First-principles data

DFT-r2SCAN predicts that TiSi3O8 (P2/m, no. 10) has a hole mass (harmonic mean over directions) of 1.554 m_e.